The Cl_{C}-F_{i} complex in 4H-SiC (P63mc, no. 186) (4H polytype, charge -1, spin 1/2, on the hexagonal site of C, about C1 symmetry, nucleus: C with 4 Si at 1.88 to 1.90 Å, 4.4 Å from the atom with the most spin) was studied in r²SCAN on HSE06 geometries (remark: in a test radical the isotropic part was over 25% off the all-electron value), where its ¹³C isotropic hyperfine parameter a_iso equals 20.1 MHz and its dipolar ¹³C hyperfine coupling constant T (A∥ = a_iso + 2T) equals 1.71 MHz.
Within r²SCAN on HSE06 geometries, the S_{C} defect in diamond (C) (charge +1, spin 1/2, about C3v symmetry, nucleus: C with 4 C at 1.53 to 1.56 Å, 2.45 Å from the atom with the most spin, mean of 3 alike) (remark: in a test radical the isotropic part was over 25% off the all-electron value) is found to have a ¹³C isotropic hyperfine parameter a_iso of 41.4 MHz and a dipolar ¹³C hyperfine coupling constant T (A∥ = a_iso + 2T) of 1.04 MHz.